Simulation summary

| Compound | Symmetry | System | Method | Remark | Result |
|---|---|---|---|---|---|
| wurtzite GaN | P63mc | pair made of a H interstitial and a P-on-N substitution, charge -1, atom: P with 4 Ga at 2.20 to 2.25 Å, part of the defect | r2SCAN ΔSCF | such values missed their lab check, which had only other elements | P 2p core-level binding energy shift relative to substitutional P on the Ga site in charge state +2 -6.58 eV; initial-state term of ΔEB(P 2p) (reference: P on the Ga site, defect charge +2) -6.09 eV; final-state contribution to the P 2p core-level shift relative to P on the Ga site in charge state +2 -0.49 eV |
| F on O's site in amorphous Ga2O3 | - | at an O site originally bonded to Ga at 1.82 Å, Ga at 1.87 Å, Ga at 2.16 Å, Fermi level at the conduction band minimum, against ½F2 and ½O2 | r2SCAN meta-GGA | a learned potential made the glass; not checked against measurements; one site in one model | energy required to form the defect in charge state +1 -0.21 eV; energy required to form the defect in charge state -1 0.24 eV |
| benzotriazole adsorbed on β-Si3N4(0001) with 6.0 NH2 and 6.0 NH per nm² | - | non-dissociative adsorption, θ = 0.67 nm⁻² | r2SCAN+rVV10 | - | d_min(H···N) of N-H···N hydrogen bonds, adsorbate H to acceptor 1.83 Å; largest change in N-H bond length on adsorption 0.038 Å |
| tetragonal P42/nmc phase of HfO2 with Y (6.25% of cation sites) and Ti (3.12% of cation sites), charge-balanced by vacancies on 1.56% of the O sublattice | - | zero stress, one Hf29Y2TiO63 special quasirandom structure (SQS) | r2SCAN meta-GGA | not checked against measurements | smallest of the three pseudocubic lattice parameters 5.082 Å; intermediate pseudocubic lattice parameter 5.086 Å; longest pseudocubic lattice constant 5.168 Å |